ωB97X-D3(BJ) run on the gas-phase protolysis Ir(acac)3 + CH3OH → Ir(CH3O)(acac)2 + Hacac, Hacac: acetylacetone (enol), acac: acetylacetonate finished: Ir-O distance (new bond in the first product) = 1.88 Å, Ir-O Mayer bond order (new bond in the first product) = 1.07, Hirshfeld charge on the Ir in the first product = 0.35 e, H-O distance (new bond in the second product) = 1.01 Å, H-O Mayer bond order (new bond in the second product) = 0.86
ωB97X-D3(BJ) run on the transition state of the gas-phase ligand exchange Ir(acac)3 + BH3 → IrH(acac)2 + BH2OC(CH3)(CHC(CH3)(O)), singlet path, step 2 of 2; acac: acetylacetonate finished: Ir-O distance (bond that the reaction breaks) = 2.05 Å, Ir-O Mayer bond order (bond that the reaction breaks) = 0.41, B-H distance (bond that the reaction breaks) = 1.88 Å, B-H Mayer bond order (bond that the reaction breaks) = 0.18, Ir-H distance (bond that the reaction forms) = 1.60 Å, Ir-H Mayer bond order (bond that the reaction forms) = 0.79